Calculated properties

Calculations on In3GaN4 (Pm) with DFT (PBEsol) yield a minimum Ga–neighbor distance d_min of 1.946 angstrom.
With DFT (PBEsol), we obtain for beta-gallia (No. 12) a minimum Ga–neighbor distance d_min of 1.840 angstrom.
With DFT (PBEsol), we obtain for ordered Ga0.5Al0.5N (No. 6) a minimum Ga–neighbor distance d_min of 2.077 angstrom.